Calculated properties

Ge substituting for O (2-fold site) in palmierite-type Ba3Nb2O8 (space group R-3m) (1 in 32) was studied in r²SCAN, where its total magnetic moment per cell equals 2 μ_B and its highest spin magnetic moment among all atomic sites equals 0.624 μ_B. Sb substituting for Te (site 2 of 2) in BiTe2Br4 (space group P-1) (1 in 8) was studied in HSE06+D3(BJ) (remark: doubtful: it includes the strain energy of another functional's geometry), where its substitutional energy equals 0.21 eV. An indium-for-gold substitution in rhombohedral Y2Rh3Au (space group R-3m) (on 1 of 4 sublattice sites) was studied in HSE, where its density of states N(E) averaged over approximately EF ± 0.4 eV equals 0.584 states/eV per atom. orthorhombic Pd7SnP2 (110) (space group Fmmm) (5.9 Å thick layer) was studied in HISS (remark: doubtful: it includes the strain energy of another functional's geometry), where its specific surface energy equals 1.09 J m-2. The (11-20) surface of GdTlSe2 (space group R-3m) (4.1 Å film) was studied in GGA-PBEsol, where its IP equals 5.18 eV. AlB2-type TiB2 (10-11) (6.1 Å thick layer) was studied in r²SCAN, where its specific surface energy equals 3.23 J m-2. Neutral antisite zinc on the copper sublattice (site 2 of 2) in hexagonal Cu6ZnAl (space group P-6m2) (24-atom supercell) was studied in BEEF-vdW, where its density of states N(E) averaged over approximately EF ± 0.4 eV equals 0.295 states/eV per atom. tetragonal Sc2Ag2CrW3O16 (space group P-4m2) was studied in r²SCAN+rVV10, where its theoretical E_gap equals 1.75 eV. Within MACE-MPA-0 (machine-learned potential), a scandium-for-hafnium substitution in cubic HfAg3S4 (space group P-43m) (on 1 of 4 sublattice sites) is found to have a substitutional energy of 0.86 eV. Within HSE, orthorhombic AgBiSF2 (100) (space group Cmcm) (7.6 Å thick layer) is found to have an IP of 6.92 eV. A zirconium-for-tantalum substitution in D022 TaAl3 (on 1 of 9 sublattice sites) was studied in r²SCAN, where its substitutional energy equals -0.44 eV. Within HSE, tetragonal RbLi2F3 (100) (space group I4/mmm) (7.7 Å thick layer) is found to have a conduction band minimum below the vacuum level of 0.77 eV. The neutral oxygen interstitial in tetragonal SrZr2Pt2 (space group I4/mmm) (25-atom supercell) was studied in r²SCAN, where its maximum host-atom displacement equals 0.349 Å. A (001) thin film of Ta3Mo (roughly 11 Å in thickness, a {332} face of the cubic parent, outermost tantalum substituted with tungsten) was studied in r²SCAN, where its WF equals 4.28 eV. Within MACE-MPA-0+D3(BJ) (machine-learned potential), the neutral scandium vacancy (site 2 of 2) in rhombohedral LiSc2BiO6 (space group R3) (relative to the pure elements, supercell of 40 atoms) is found to have an E_f of 12.48 eV. Within r²SCAN+SOC, Ti2Te (space group I4/mmm) (remark: doubtful: it includes the strain energy of another functional's geometry) is found to have an enthalpy of formation of -0.46 eV per atom. Within HISS+SOC, monoclinic AuAsO3 (100) (space group C2/m) (7.3 Å thick layer) (remark: doubtful: it includes the strain energy of another functional's geometry) is found to have a specific surface energy of 0.58 J m-2. The (100) surface of Co3Pd (space group I4/mmm) (5.4 Å film) was studied in HSE (remark: doubtful: the run may have ended in a false, metastable or unconverged electronic or spin state), where its WF equals 4.35 eV. Within r²SCAN, tetragonal MgLu2Ge2 (space group P4/mbm) is found to have a theoretical E_gap of 0.00 eV. monoclinic SnHfSi2O7 (space group C2) was studied in HSE, where its enthalpy of formation equals -2.74 eV per atom. Within HSE, orthorhombic CsI2Br (010) (space group Pnma) (13.1 Å thick layer) is found to have a conduction band minimum below the vacuum level of 3.48 eV. A neutral Ga-on-Rh antisite in YRhGa (space group Pnma) (24-atom cell) was studied in GGA-PBEsol, where its density of states N(E) averaged over approximately EF ± 0.4 eV equals 0.536 states/eV per atom. A lithium-for-silver substitution in tetragonal Pt6AgIn (space group P4/mmm) (on 1 of 4 sublattice sites) was studied in r²SCAN, where its unit-cell edge length a equals 3.991 Å, its unit-cell parameter c equals 7.916 Å, its average bond length at the dopant site (12 nearest neighbors) equals 2.767 Å and its relative change in mean atomic volume equals -0.938 %. The (010) surface of CsRbO2Cl (space group Cm) (4.9 Å film) was studied in HSE (remark: doubtful: it includes the strain energy of another functional's geometry), where its specific surface energy equals 0.16 J m-2.